First-principles data

Calculations on Ho3GaO6 (Cmc21) with r²SCANh, of the electrons alone, at long wavelengths yield a birefringence Δn of 0.038 and an optical index n of 1.929. Calculations on tetragonal Y₃Si₂ (P4/mbm, tetragonal) with r²SCAN+rVV10 (remark: the magnetic order is undecided) yield a magnetization M of 0.14 μ_B/atom. With r²SCAN0, we obtain for orthorhombic BaDy₂O₄ (Pnma, orthorhombic) an electronic contribution to the dielectric constant of 3.71, a lowest Γ-point optical vibrational wavenumber of 52 cm-1 and a maximum phonon frequency ω_max at Γ (with NAC) of 599 cm-1. With r2SCAN meta-GGA, we obtain for tetragonal Ta₂Au (P4₂/mnm, tetragonal) a ΔE_f of -0.08 eV atom⁻¹. Calculations on CaV2O5 (Pmmn) with r²SCAN with the gap of HSE06, with independent particles yield a film extinction coefficient at 193 nm of 0.08 and a refractive index n of the film at 193 nm of 2.52. With a fit to the RPA's screening (on r²SCAN's bands), we obtain for monoclinic Mg₂CdTe₃ (Cc, monoclinic) a reciprocal screening length of 1.10 Å⁻¹. With HSE06 hybrid DFT, we obtain for tetragonal MgAl₂GeN₄ (I4̄2m, tetragonal) a largest principal value of the lattice thermal conductivity tensor at room temperature (HSE06, phonon BTE) of 94.05 W/(m·K). Calculations on monoclinic Zn₂HfO₄ (C2/m, monoclinic) with r²SCAN0 (remark: without LO-TO splitting) yield a maximum zone-center phonon frequency (no LO-TO splitting) of 762 cm-1. Calculations on orthorhombic Fe₂CoAl (Immm, orthorhombic) with r²SCAN, with independent particles yield a film extinction coefficient at 193 nm of 1.67 and a refractive index n of the film at 193 nm of 1.95. Calculations on hexagonal Li₂Cr₃SbO₈ (P6₃mc, hexagonal) with r²SCAN+U yield a rigidity modulus of 89 GPa and a Young's modulus of 227 GPa. With r2SCAN meta-GGA, we obtain for tetragonal Cu₂GaAlSe₄ (I4̄, tetragonal) a magnetization M of 0.00 μ_B/atom. With r2SCAN meta-GGA, we obtain for rhombohedral CsPbF₃ (R3c, rhombohedral) a rigidity modulus of 7 GPa and a Young's modulus of 19 GPa. With HSE06 hybrid DFT, we obtain for orthorhombic EuAl₂S₄ (Fddd, orthorhombic) a calculated band gap E_g of 2.92 eV. Calculations on ScIr2B2 (I4/mmm) with r2SCAN meta-GGA yield a rigidity modulus of 130 GPa and a Young's modulus of 327 GPa. Calculations on orthorhombic CaRhBi₂ (Cmcm, orthorhombic) with r2SCAN meta-GGA yield a ΔE_f of -0.44 eV atom⁻¹. With r2SCAN meta-GGA, we obtain for triclinic Li₂ZnNb₄O₁₂ (P1, triclinic) an ε_s of 36.5. With the Bethe-Salpeter equation (on r²SCAN's bands), we obtain for ferroelectric LiTaO3 (R3c) a S_1 exciton binding energy (BSE) of 0.714 eV, a singlet–triplet energy gap ΔE_ST of 179.2 meV, an oscillator strength of the first bright exciton along its strongest polarization direction of 2.4 per nm³, a total oscillator strength density of the lowest-lying bright exciton of 1.62 per nm³, an offset above S_1 of the lowest singlet exciton that is not optically dark of 0.000 meV and an energy offset ΔE of the lowest optically bright exciton from the lowest singlet state of 171 meV. Calculations on Sc2TiRe3 (R-3m) with the bands' velocities (r²SCAN, with PBEsol's spin-orbit correction) yield a plasma energy ħω_p calculated with r2SCAN, including any SOC shift of 4.04 eV. Calculations on A15 Mo₃Ga(210) surface (Pm3̄n, cubic) with r2SCAN meta-GGA yield a surface formation energy of 2.89 J/m2. Calculations on tetragonal TbScTe (P4/nmm, tetragonal) with r²SCAN+rVV10 yield a spectral bandwidth of optical hyperbolicity of 0.00 eV, a metric chroma (C*) of 9, a CIE 1976 lightness (L*) of 75, an a* (CIE 1976 L*a*b*) of -2, a CIELAB b* of 9 and a minimum plasma energy over polarizations of 1.63 eV. Calculations on hexagonal SrIr₃Ga₂ (P6/mmm, hexagonal) with r2SCAN meta-GGA yield a density of 12.55 g/cm3, an energy relative to competing phases of 12 meV/atom, an atomization energy per atom of 5.34 eV atom⁻¹ and a density of states at the Fermi level of 0.55 per eV per atom. Calculations on rhombohedral La₅Zr₃N₈ (R3̄m, rhombohedral) with r2SCAN meta-GGA yield a magnetization M of 0.00 μ_B/atom. With the Boltzmann equation for a metal (on r²SCAN's electron-phonon coupling, with PBEsol's spin-orbit correction), we obtain for rhombohedral Hf₅Ga₂C₃ (R3̄m, rhombohedral) an electron mean free path λ at room temperature (r2SCAN, with any SOC correction) of 10.4 nm, a r2SCAN electron-phonon resistivity at room temperature, SOC-corrected where applicable of 21.76 μΩ cm, a ρ(300 K) for 8 nm × 8 nm wire (r2SCAN, SOC-corrected where applicable) of 26.9 μΩ cm, a Drude relaxation time at room temperature of 14.72 fs, a maximum-to-minimum directional resistivity ratio from r2SCAN with any spin-orbit coupling correction of 6.82 and a r2SCAN electron-phonon resistivity at room temperature in the lowest-resistivity direction, including any SOC correction of 15.57 μΩ cm. Calculations on rhombohedral ordered MgSe₀.₂S₀.₈ (R3̄m, rhombohedral) with G0W0 from r²SCAN, with spin-orbit coupling where it matters, averaged at 300 K, over all directions yield an average electron effective mass (G0W0) of 0.337 m_e.